First-principles data

[binary-encounter-Bethe (BEB) theory on G0W0 levels//ωB97X-D3(BJ)] gaseous SiMe2F(NHSiMe3), name: fluorodimethyl(trimethylsilylamino)silane (remark: this method missed its lab check): maximum total EI cross section = 25.4 Å²
[binary-encounter-Bethe (BEB) theory on G0W0 levels//ωB97X-D3(BJ)] gaseous BCl2(OEt), name: dichloro(ethoxy)borane (remark: this method missed its lab check): maximum total EI cross section = 15.4 Å²
[binary-encounter-Bethe (BEB) theory on G0W0 levels//ωB97X-D3(BJ)] gaseous InF(OH), name: fluoro(hydroxo)indium (remark: this method missed its lab check): maximum total EI cross section = 7.61 Å²
[binary-encounter-Bethe (BEB) theory on G0W0 levels//ωB97X-D3(BJ)] gaseous Si(tBu)Cl3, name: (tert-butyl)trichlorosilane (remark: this method missed its lab check): maximum total EI cross section = 24.3 Å²
[binary-encounter-Bethe (BEB) theory on G0W0 levels//ωB97X-D3(BJ)] gaseous ZrCl3(dmae), name: trichloro(2-dimethylaminoethoxo)zirconium (remark: not checked against measurements): maximum total EI cross section = 29.5 Å², electron energy at the peak of the ionisation cross section = 74 eV
[binary-encounter-Bethe (BEB) theory on Hartree-Fock orbitals with an ωB97M-V threshold] gaseous Ga(NEt2), name: (diethylamido)gallium (remark: this method missed its lab check): maximum total EI cross section = 16.5 Å²
[binary-encounter-Bethe (BEB) theory on G0W0 levels//ωB97X-D3(BJ)] gaseous benzotriazole (remark: this method missed its lab check): maximum total EI cross section = 18.5 Å²
[binary-encounter-Bethe (BEB) theory on Hartree-Fock orbitals with an ωB97M-V threshold] gaseous AlH2(OtBu), name: (tert-butoxo)dihydridoaluminium (remark: this method missed its lab check): maximum total EI cross section = 15.3 Å²
[binary-encounter-Bethe (BEB) theory on G0W0 levels//ωB97X-D3(BJ)] gaseous ZrF(NMe2), name: (dimethylamido)fluorozirconium (remark: not checked against measurements; a ground state's spin is unsure): maximum total EI cross section = 15.5 Å², electron energy at the peak of the ionisation cross section = 72 eV
[binary-encounter-Bethe (BEB) theory on G0W0 levels//ωB97X-D3(BJ)] gaseous Ir(NH3), name: ammineiridium (remark: not checked against measurements): maximum total EI cross section = 14.4 Å², electron energy at the peak of the ionisation cross section = 59 eV
[binary-encounter-Bethe (BEB) theory on Hartree-Fock orbitals with an ωB97M-V threshold] gaseous SiHMeCl, name: chlorohydrido(methyl)silicon (remark: this method missed its lab check): maximum total EI cross section = 9.71 Å²
[binary-encounter-Bethe (BEB) theory on Hartree-Fock orbitals with an ωB97M-V threshold] gaseous Sn(allyl), name: (allyl)tin (remark: this method missed its lab check): maximum total EI cross section = 12.5 Å²